{"formula": "CuZn₂GaTe₄", "sg": "No. 121", "xc": "HSE06+D3", "volume [Å³/atom]": 26.9}
{"formula": "YPtBr", "sg": "No. 164", "case": "wavelength: 530, thickness: 600, diameter: 10, bias: 0.5, gap: HSE06, bands: semilocal", "xc": "AMSET (on r2SCAN's bands)", "mobility of electrons in the photodiode [cm²/(V s)]": 14.5, "mobility of holes in the photodiode [cm²/(V s)]": 2.6}
{"formula": "La4Pt3Te", "sg": "Cmcm", "xc": "r2SCAN+rVV10", "magnetic moment [μB/atom]": 0.00}
{"formula": "V₆O₁₁", "sg": "No. 2", "xc": "r2SCAN+U", "largest atomic moment [μB]": 1.40, "magnetisation [T]": 0.54, "lead of parallel spins over the best other order [meV per magnetic atom]": 5}
{"formula": "YWB₄", "sg": "No. 55", "xc": "r2SCAN+rVV10", "formation energy [eV/atom]": -0.65}
{"formula": "Y₂TiN₃", "sg": "No. 164", "xc": "r²SCAN", "shear modulus [GPa]": 140, "Young's modulus [GPa]": 340}
{"formula": "Y₂ZnO₂", "sg": "No. 139", "xc": "linear response in r2SCAN", "electron-phonon coupling λ": 0.31}
{"formula": "Na2SrO2", "sg": "P-3m1", "case": "(0001) surface", "xc": "r²SCAN", "surface energy [J/m2]": 0.35}
{"formula": "Cu2ZnSiSe3S", "sg": "Cm", "xc": "r2SCANh", "remark": "without LO-TO splitting", "highest zone-center phonon [cm-1]": 468}
{"formula": "RaZr₂O₅", "sg": "No. 12", "xc": "r²SCAN", "bulk modulus [GPa]": 124}
{"formula": "Tl₂PbZrS₄", "sg": "No. 15", "xc": "r²SCAN", "shear modulus [GPa]": 24, "Young's modulus [GPa]": 61}
{"formula": "CsCuZrSe3", "sg": "Cmcm", "xc": "r²SCAN", "magnetic moment [μB/atom]": 0.00}
{"formula": "AgZn₂GaSe₄(001) slab", "sg": "No. 121", "xc": "r²SCAN", "surface energy [J/m2]": 0.46}
{"formula": "Ba2Sr2CaTi5O15", "sg": "Pm", "xc": "r²SCAN", "magnetic moment [μB/atom]": 0.00}
{"formula": "K₂Sn₂S₅", "sg": "No. 15", "xc": "BSE on r2SCAN", "linear dichroism of the S K edge [Mb]": 0.39, "depth of the S K edge's first peak under the conduction band by the Bethe-Salpeter equation [eV]": 1.0}
{"formula": "Mg2SnSiN4", "sg": "I-42m", "xc": "G₀W₀@r2SCAN (with r2SCAN's spin-orbit coupling added)", "calculated least direct gap by G0W0 with spin-orbit coupling [eV]": 3.62, "calculated excess of the least direct gap over the band gap by G0W0 with spin-orbit coupling [eV]": 0.53}